PBEsol ΔSCF on HSE06 geometries gives a C atom (bonded to 4 Si at 1.88 to 1.93 Å; 0.7 Å into the 4H-SiC from the interface at the C face (000-1) of 4H-SiC) in a stack of 4H-SiC substrate with its polar faces covered by nitrided SiO2 (remark: atoms' shifts narrowly missed their lab check; one small model of the interface) a C 1s XPS peak shift toward higher binding energy from the average position inside the 4H-SiC of 0.65 eV, an initial-state term of ΔEB(C 1s) relative to the mean EB inside the 4H-SiC of 0.49 eV and a final-state contribution to the C 1s core-level shift relative to the mean line inside the 4H-SiC of 0.16 eV.

transition-state theory on r2SCAN+rVV10 gives HfCl4 adsorbed on a full inhibitor layer of (dimethylamino)trimethylsilane (bound by SiMe3(NMe2) + H* → SiC3H9* + C2H7N; 3.9 per nm²), less one molecule per cell, on a-Ta2O5 (4.7 OH/nm²) (1.27 nm² supercell) (remark: not checked against measurements; one patch of a glass that a learned potential made; the slab has a lower form; with estimated vibrations) an Ea(molecular desorption, 250 °C) in the Arrhenius rate law of 0.84 eV, a log10 A (s⁻¹), molecular desorption, 250 °C of 17.5, a log10 of the molecular desorption rate constant in s⁻¹ at 150 °C of 7.5, a log10 of the molecular desorption rate constant in s⁻¹ at 250 °C of 9.4 and a log10 of the molecular desorption rate constant in s⁻¹ at 350 °C of 10.7.

rev-vdW-DF2//r2SCAN+rVV10 predicts that the etch step (*NH)(*O)SiF2 + HF(g) + HF(g) → (*O)SiF3···*NH2 + HF(g) (HF adding across the Si-N back bond, with a second HF as the proton's relay; once the site has reacted with 1 HF) on amorphous Si2N2O surface with 1.7 NH2/nm², 3.4 OH/nm² and 3.4 NH/nm² (at the Si initially coordinated to two F (1.58, 1.60 Å), one O (1.62 Å) and one N (1.68 Å), 1.18 nm² surface cell) (remark: r2SCAN+rVV10 missed its lab check on barriers; a higher saddle may lie on the way; its edge-sharing tetrahedra may be unusually reactive; one patch of a glass that a learned potential made; one site of one small amorphous model; the surface is metastable, as it has a lower form) has an E_act (adsorbed reactants → TS) of 0.81 eV, a transition-state energy relative to the separated reactants of -0.43 eV, an energy barrier for the back reaction from the adsorbed product complex of 0.53 eV and an overall energy barrier (largest increase from any state to a subsequent one, including desorption) of 0.87 eV.

RPBE//rev-vdW-DF2 gives the Si-terminated PtSi(011) surface with adsorbed Pt atoms (lattice axes b < a < c) (surface cell area 1.58 nm²) (remark: not checked against measurements; the surface itself rearranges; lies above a mixture of thinner and denser layers in rev-vdW-DF2; may be far too high, as forms that rebuild the surface were set aside) an average formation energy per adsorbate at a coverage of 7.6 nm⁻², relative to bulk Pt of -0.06 eV and an average formation energy per adsorbate at a coverage of 10.1 nm⁻², relative to bulk Pt of -0.13 eV.

r2SCAN+rVV10 predicts that an adatom of Cl on free-standing monolayer 2H-MoS2 (remark: not checked against measurements) has a binding energy of the free neutral atom to the sheet (positive if bound) of 0.85 eV.

HSE06 (partly with r2SCAN force constants) + T-matrix and Boltzmann transport gives carbon-site tantalum in 4H-CSi (P6_3mc, hexagonal) (4H structure, tantalum relaxes away from the quasi-cubic carbon site, net charge +1, 1 × 10^20 defects/cm^3, ignoring scattering by free carriers) (remark: the same calculation in r2SCAN missed its lab check on dopants that give free carriers; from a small supercell, whose images affect the defect strongly) an average mass-only phonon-defect scattering rate at 2 THz of 4.1 ns⁻¹, an average mass-only phonon-defect scattering rate at 3 THz of 49 ns⁻¹, an average mass-only phonon-defect scattering rate at 4 THz of 660 ns⁻¹, an average mass-only phonon-defect scattering rate at 6 THz of 150 ns⁻¹, an average mass-only phonon-defect scattering rate at 8 THz of 64 ns⁻¹ and an average mass-only phonon-defect scattering rate at 12 THz of 80 ns⁻¹.

r2SCAN+rVV10//rev-vdW-DF2 predicts that the reaction Al(CH3CH(CH2)CH3)2(N(CH3)2)* → Al(CH3CH(CH2)CH3)2* + N(CH3)2* on Al-terminated Al3Ta(110) (remark: this method puts whole depositions too far uphill) has a reaction energy E_rxn, non-interacting separate adsorbates of 0.32 eV.

transition-state theory on HSE06-D3(BJ)//r2SCAN+rVV10 gives the reaction [C2F3O2]* + Mo(CO)6 → [C2F3O2]Mo(CO)5* + CO at a full inhibitor layer of CF3COOH (bound by CF3COOH + NH2* → C2O2F3* + NH3; 3.4 per nm²) on a-Si3N4 slab terminated by NH2 (4.3 nm⁻²) and NH (4.3 nm⁻²) (1.16 nm² supercell, gas pressure 10 Pa) (remark: not checked against measurements; its edge-sharing tetrahedra may be unusually reactive; one patch of a glass that a learned potential made; the slab has a lower form; with estimated vibrations) a log10(net TOF / s⁻¹) at 150 °C, without competing reactions of -11.8, a log10(net TOF / s⁻¹) at 250 °C, without competing reactions of -9.6 and a log10(net TOF / s⁻¹) at 350 °C, without competing reactions of -8.0.

ωB97M-V//ωB97X-D3(BJ) predicts that the gas-phase dissociation Rh(acac)⁺ → Rh⁺ + acac (acac: acetylacetonato) (remark: not checked against measurements; an atom's spin-orbit lowering may be too small) has a reaction energy for dissociation at 0 K of 3.58 eV.

r2SCAN+rVV10//rev-vdW-DF2 gives H2 adsorbed on Ni/Si-terminated NiSi(010) (axes b < a < c) (remark: the same calculation in rev-vdW-DF2 missed its lab check on binding energies) a G_ads (harmonic), 10 Pa, 200 °C of 0.79 eV, a G_ads (harmonic), 10 Pa, 300 °C of 0.98 eV and a G_ads (harmonic), 10 Pa, 400 °C of 1.18 eV.

HSE06+rVV10 on r2SCAN+rVV10 geometries gives a lone Au atom on unsupported monolayer 1H-MoS2 with one S vacancy on the upper face, under 2% in-plane biaxial tension (remark: the same calculation in r2SCAN+rVV10 missed its lab check) a binding strength at the deepest site, measured from the isolated atom (positive if bound) of 3.55 eV, an energy at the penetration transition state, referenced to the free atom of 1.49 eV, a lowest-energy-site energy with respect to an adatom on the pristine monolayer of -2.74 eV and an energy of the penetration transition state referenced to the adatom on the pristine sheet of 2.30 eV.

HSE06-D3(BJ)//r2SCAN+rVV10 predicts that the reaction In (second layer) + Si (top layer) → In (top layer) + Si (second layer) (direct exchange between the top two layers; the two bonded atoms swap places directly, with no adatom or vacancy to help) on clean Si(001)-2×1 (2.36 nm² cell) (remark: not checked against measurements; the surface rearranged as it relaxed) has a barrier height of 1.15 eV and an activation energy for the back reaction of 1.85 eV.

scalar-relativistic MP2 predicts that an isolated P⁰–S⁰ atom pair (lowest-energy electronic solution found, head-on encounter, energy as ECM) (remark: not checked against measurements) has a r_min(E = 1 eV) of 1.493 Å, a r_min(E = 3 eV) of 1.446 Å, a r_min(E = 10 eV) of 1.334 Å, a r_min(E = 30 eV) of 1.165 Å, a r_min(E = 100 eV) of 0.902 Å and a r_min(E = 300 eV) of 0.638 Å.

r2SCAN gives an O atom (bonded to 2 In and 1 Zn; 3.95 Å from the defect) at an O vacancy holding two H (charge +2; as one H on metal and a hydroxyl; the missing O was bonded to 2 Ga and 1 Zn; nearest metals Ga at 1.7 Å, Ga at 1.9 Å, In at 4.0 Å, Ga at 4.0 Å and Zn at 4.2 Å) in a-InGaZnO4 at a low density of 5.24 g/cm³ (remark: not checked against measurements; a learned potential made the glass; without the cell's charged background, about 0.2 eV higher per unit of positive charge; with the core hole its sign may differ) an O 1s binding energy shift in the initial-state approximation, relative to the O mean in the pristine film of -0.19 eV and an O 1s binding energy shift without final-state effects, relative to the same atom in the absence of the defect of 0.03 eV.

rev-vdW-DF2 on r2SCAN+rVV10 geometries predicts that the reaction Si-CH3 + HBr → Si-Br + CH4 of one molecule with one Si-CH3 bond in a-SiCN:H with 39 at.% H (modeled as Si36N22C28H54) (scission of one 1.87 Å bond chosen for its low-lying transition state, with 1 N and 3 C around the attacked silicon and 3 H and 1 Si around the leaving carbon, whose other bonds lie 111°, 111° and 112° from it) (remark: the same calculation in r2SCAN+rVV10 missed its lab check on reaction energies; the glass is a bond-switching model) has an E_products − E_reactants (free molecule and empty glass as reactants, byproduct removed to the gas phase) of -1.29 eV.

PBEsol gives anatase TiO2 with 2 Al for Ti and 1 O vacancy in 8 formula units (lowest arrangement found, (001) film at 0% biaxial strain, space group P-1, the ideal anatase cell's axes a ≤ b, single domain at 0 K and fixed strain) (remark: the same calculation in r2SCAN+rVV10 missed its lab check; the anatase cell is partly reconstructed) a smallest eigenvalue of the static dielectric tensor of 14.4, an intermediate principal static dielectric constant of 19.8 and a static relative permittivity εr (maximum principal value) of 24.2.

binary-encounter-Bethe (BEB) theory on Hartree-Fock orbitals with an ωB97M-V threshold predicts that gaseous SnMe(SiH3) (name: methyl(silyl)tin) (remark: not checked against measurements) has a peak total electron-impact ionisation cross-section of 12.4 Å² and an electron energy at the peak of the ionisation cross section of 56 eV.

r2SCAN+rVV10 gives free-standing 2H-WSe2 monolayer with Sc at the W site (remark: not checked against measurements) an E_form (neutral, hcp Sc and bcc W references) of -0.70 eV.

RPBE on r2SCAN+rVV10 geometries predicts that a ferroelectric Pca2_1 Hf0.5Zr0.5O2(001) film sandwiched between W(110) electrodes under short-circuit conditions (8 cation planes thick, ordered alloy, bcc W strained to fit the film, abrupt single-domain model, polarization counted from cubic fluorite, with Nb in place of all the outermost cations and 1/2 O added for each outermost cation at its top interface) (remark: not checked against measurements) has a shift in the average of the top and bottom electron barriers on switching the polarization from down to up of -0.26 eV and a ΔE (Pup state minus P_down state) of -0.45 J/m^2.

HSE06 ΔSCF on r2SCAN geometries gives a phosphorus interstitial in GaP (charge +1, atom: P with 1 P at 2.19 Å and 3 Ga at 2.35 to 2.45 Å, bonded to the defect's own P) (remark: such values missed their lab check, which had only other elements) an EB(P 2p) − EB(P 2p, perfect crystal) of 0.72 eV.

r2SCAN gives a complex of oxygen-site fluorine and oxygen-site fluorine in α-Al2O3 (q = 0) (remark: such values missed their lab check) an initial-state contribution to the O 1s XPS binding-energy shift from the pristine crystal, averaged over 2 atoms 4.9 Å from the defect centre of 0.21 eV.

LC-ωPBE-D3(BJ)/SMD//B3LYP-D4 predicts that Si–Si bond scission by OH⁻ in water for the silicon model cluster SiH2(OH)–Si(SiH3)3 (3 additional explicit water molecules, 1 M etchant, associative mechanism) (remark: this method missed its lab check; the change with temperature is unreliable) has a log10 of the per-bond transition state theory rate in s⁻¹ at 80 °C in 1 M etchant of 3.3.

r2SCAN on r2SCAN+rVV10 geometries gives the reaction Hf-O + HF → Hf-F + H-O of one molecule with one Hf-O bond in HfO2 in the amorphous state (for cleavage of one 2.08 Å bond selected for a low transition-state energy, where the attacked Hf has 6 O neighbors and the departing O has 3 Hf neighbors, with angles of 106° and 147° to the bond at that O) (remark: the same calculation in r2SCAN+rVV10 missed its lab check on reaction energies; a learned potential made the glass; other bonds change too; the search is unsure in glasses with a metal; the molecule falls apart with no barrier; the attacked bond doesn't fully break) a net reaction energy E_rxn (reference: molecule in vacuum and empty glass matrix, negative values favorable) of -0.94 eV.

r2SCAN predicts that a Ga atom (neighbours O at 1.84, 1.86, 1.88 and 1.97 Å; nearest metal Ga at 2.74 Å; 4.12 Å from the defect) at an O vacancy (charge +1; the missing O was bonded to 1 In and 2 Ga; nearest metals Ga at 1.8 Å, In at 2.0 Å, Ga at 2.5 Å, Ga at 3.4 Å and Ga at 3.5 Å) in amorphous In-Ga oxide (In:Ga = 1:5) (remark: a learned potential made the glass) has a s-projected atomic spin population (PAW sphere) of 0.009 electrons, a l = 1 projected spin population in the atom's PAW augmentation sphere of 0.006 electrons and a spin-up minus spin-down d occupation in the atom's PAW sphere of 0.000 electrons.

r2SCAN+rVV10 on rescaled r2SCAN geometries gives H_i migration in cubic Au (Fm-3m, cubic) (remark: the same calculation in r2SCAN missed its lab check on activation energies) a migration barrier for 3D diffusion without ZPE correction of 0.16 eV and an activation energy for three-dimensional migration including r2SCAN zero-point energy of 0.12 eV.

scalar-relativistic PBE0 predicts that an isolated Kr⁰–Rb⁰ atom pair (lowest potential curve found, separated-atom asymptote set to zero) (remark: not checked against measurements) has an interatomic potential at 2.2 Å of 4.154 eV, an interatomic potential at 2.4 Å of 2.171 eV, an interatomic potential at 2.6 Å of 1.130 eV, an interatomic potential at 2.8 Å of 0.592 eV, an interatomic potential at 3 Å of 0.317 eV and an interatomic potential at 3.25 Å of 0.153 eV.

r2SCAN predicts that an interstitial potassium atom in alpha-quartz O2Si (P3_221, trigonal) (charge-state-specific ground-state geometry) (remark: a doubtful state; depends on the cell's size; not checked against measurements) has an algebraically smallest eigenvalue of Pij, the elastic dipole tensor, in the -1 charge state with EF at the valence-band edge (positive if the crystal expands) of 7.2 eV, a middle eigenvalue of the elastic dipole tensor, charge state -1, EF at the valence band maximum (positive for lattice expansion) of 11.0 eV and a highest elastic dipole principal value for the defect with charge -1, Fermi level at the top of the valence band (expansion positive) of 20.8 eV.

PBE0-D3(BJ)//ωB97X-D3(BJ) gives the gas-phase ion-pair dissociation e⁻ + TaCl4(OCH2CF3) → TaCl3(OCH2CF3)⁺ + Cl⁻ + e⁻ (remark: not checked against measurements) a thermodynamic threshold energy at 0 K of 7.01 eV.

HSE06 predicts that an adatom of H on the S face on free-standing monolayer WSSe (Janus 2H) (remark: the same atoms are lower as another defect; such sites, shapes and spins missed their lab check) has a vertical height of H above the outermost atomic layer of the monolayer, charge state 0 of 1.12 Å, a Bader net charge on hydrogen in charge state 0 of 0.02 e, a total spin moment, charge state -1 of 0.0 Bohr magnetons, a nearest-neighbour H–S distance in charge state -1 of 1.42 Å, a vertical height of H above the outermost atomic layer of the monolayer, charge state -1 of 1.14 Å and a Bader net charge on hydrogen in charge state -1 of -0.06 e.

PBE0-D3(BJ)//ωB97X-D3(BJ) predicts that the gas-phase dissociative electron attachment e⁻ + SbH2(SiMe3) → SbH2⁻ + SiMe3 (remark: not checked against measurements) has a thermodynamic threshold energy at 0 K of 1.29 eV.

PBEsol gives substitutional Al on the Hf site in the W(110)/m-HfO2(010)/W(110) metal–insulator–metal stack (3.0 Å from the electrode's outer plane at interface 1, at a site bonded to 5 O, 9.4×10¹³ per cm²) (remark: one site in one model; only its sign was checked against measurements) a change in n-type Schottky barrier height, ΔSBH_n (positive with rising EWF) of 0.05 eV.

ωB97M-V/SMD//B3LYP-D4 gives hydrolysis of the Ge–O bond in the GeO2 cluster model Ge(OH)3-OGe(OH)3 by H2O in aqueous solution (neat H₂O, associative path, 3 added explicit H₂O) (remark: this method missed its lab check) a ΔG(separated reactants → reactant complex) at 25 °C of 1.5 kJ/mol, a ΔG(INT1, adduct) at 25 °C relative to separated reactants of 28.8 kJ/mol, a G(INT2, adduct) − G(separated reactants) at 25 °C of 49.2 kJ/mol, a Gibbs free energy of the third intermediate (adduct) relative to the separated reactants at 25 °C of 27.2 kJ/mol, a free energy of the Ge–O bond-breaking transition state TS4 relative to the isolated reactants at 25 °C of 32.2 kJ/mol and a ΔG(separated reactants → product complex) at 25 °C of 11.5 kJ/mol.